DFT results

Compound  Symmetry  Case  Method  Remark  Result
alpha-Ti  P63/mmc  -  LDA  doubtful: the average over energy may be far from the value at the Fermi level itself, and can even change the other way  electronic DOS in a window of about ±0.2 eV centered on the Fermi energy 1.219 states/eV per atom
Hf2NbSi2Ge  Cmmm  -  LDA  doubtful  electronic DOS in a window of about ±0.2 eV centered on the Fermi energy 0.498 states/eV per atom
Ga2SbB2As5  Cm  on the lattice of Ga2AlB2As5  r²SCAN  -  electronic DOS in a window of about ±0.2 eV centered on the Fermi energy 0.140 states/eV per atom
FeCo3Pd3  Imm2  at 12 gigapascals  v2-sregTM  -  electronic DOS in a window of about ±0.2 eV centered on the Fermi energy 0.659 states/eV per atom; electron spin polarization in an energy window around E_F -63.17 %; maximum local spin moment 2.831 μB
CaMgHg2Al2  P-3m1  -  r²SCAN  -  electronic DOS in a window of about ±0.2 eV centered on the Fermi energy 0.297 states/eV per atom
MoIrRu3Ni3  P-4m2  constrained to the MoIrCo3Ni3 lattice  HSE  -  electronic DOS in a window of about ±0.2 eV centered on the Fermi energy 0.691 states/eV per atom
V3Fe2Pt  P3m1  constrained to the Mn3Fe2Pt lattice  GGA-PBEsol  -  electronic DOS in a window of about ±0.2 eV centered on the Fermi energy 1.339 states/eV per atom
LaLiIn5  P4/mmm  -  GGA-PBEsol  -  electronic DOS in a window of about ±0.2 eV centered on the Fermi energy 0.419 states/eV per atom; shear modulus (VRH average) 28.51 GPa; E_Hill 71.67 GPa; elastic modulus C11 87.59 GPa; elastic modulus C12 22.29 GPa; elastic modulus C13 31.58 GPa
LaZn2GeSb  P4/nmm  -  OFR2  -  electronic DOS in a window of about ±0.2 eV centered on the Fermi energy 0.388 states/eV per atom
InGaNSb  P3m1  constrained to the InAlNSb lattice  LAK  doubtful: the k-mesh, or the interpolation on it, may be too coarse  electronic DOS in a window of about ±0.2 eV centered on the Fermi energy 0.250 states/eV per atom
Ag6In2SnSb  P-6m2  -  r²SCAN  -  electronic DOS in a window of about ±0.2 eV centered on the Fermi energy 0.360 states/eV per atom
Mo3Al  Fm-3m  -  vdW-DF-cx  -  electronic DOS in a window of about ±0.2 eV centered on the Fermi energy 0.820 states/eV per atom; mean Fermi speed 4.521 10⁵ m/s
Ta2NbMo3  R-3m  -  r²SCAN  -  electronic DOS in a window of about ±0.2 eV centered on the Fermi energy 0.636 states/eV per atom; shear modulus (VRH average) 73.46 GPa; E_Hill 199.2 GPa; elastic modulus C11 341.1 GPa; elastic modulus C12 193.5 GPa; elastic modulus C13 167.7 GPa
AgZn5  Cmmm  -  SOGGA  -  electronic DOS in a window of about ±0.2 eV centered on the Fermi energy 0.280 states/eV per atom; relative energy vs. the P-62m polymorph 45.93 meV per atom
Mo3Co2NiSi3  P3m1  -1% uniaxial deformation along [1-100]  mBEEF  -  electronic DOS in a window of about ±0.2 eV centered on the Fermi energy 0.549 states/eV per atom
RhCuIn3  I4mm  -  r²SCAN  -  electronic DOS in a window of about ±0.2 eV centered on the Fermi energy 0.406 states/eV per atom
Ag5Cu3  I4mm  -  HSE  -  electronic DOS in a window of about ±0.2 eV centered on the Fermi energy 0.210 states/eV per atom
ZnY2Pd3  P4/mmm  under biaxial strain of +1% in the (001) plane  LAK  doubtful: the k-mesh, or the interpolation on it, may be too coarse  electronic DOS in a window of about ±0.2 eV centered on the Fermi energy 0.460 states/eV per atom
Ti3Ta3C4  P3m1  -  HSE  -  electronic DOS in a window of about ±0.2 eV centered on the Fermi energy 0.445 states/eV per atom
ordered ZrSi1.5Ge0.5  Amm2  -  BEEF-vdW  -  electronic DOS in a window of about ±0.2 eV centered on the Fermi energy 0.253 states/eV per atom
Cu4Zn3  Immm  -  HISS  -  electronic DOS in a window of about ±0.2 eV centered on the Fermi energy 0.219 states/eV per atom
Ta3Ni4  I4/mmm  -  TM  -  electronic DOS in a window of about ±0.2 eV centered on the Fermi energy 0.503 states/eV per atom
YbScRh2Te2  P-4m2  under biaxial strain of -1% in the (001) plane  HSE  -  electronic DOS in a window of about ±0.2 eV centered on the Fermi energy 0.366 states/eV per atom
AgAuNiSn  P3m1  at 2.5 gigapascals  r²SCAN-L  -  electronic DOS in a window of about ±0.2 eV centered on the Fermi energy 0.395 states/eV per atom; mean Fermi speed 6.006 10⁵ m/s